Simulation summary

Crystal; Symmetry; Functional; Volume [Å³ per atom]
Sn3Pt2S7Se3; P3m1, no. 156; rev-vdW-DF2; 22.1